Simulation summary

Calculations on In₅AsSb₄ (No. 160) (keeping the Ga₅AsSb₄ lattice) with HSE06 yield a calculated band gap of 0.36 eV.

With PBEsol, we obtain for AlSr₂AsO₆ (No. 225) a density of 5.792 g/cm³, a mean distance to the nearest neighbour of 2.018 Å, a lattice constant a of 7.536 Å and a mean distance from the As site to its 6 nearest neighbours of 1.848 Å.